clean (110) facet of Mo, Mo(CO)6 adsorbed on a full inhibitor layer of hexanethiol (bound by HexSH → C6H13* + S* + ½ H2; 2.6 per nm²), less one molecule per cell,, supercell area of 1.54 nm² by rev-vdW-DF2//r2SCAN+rVV10 (remark: not checked against measurements; the adsorbed molecule has taken so much charge that it has all but reacted) => E_ads of the molecule (negative = bound) -4.43 eV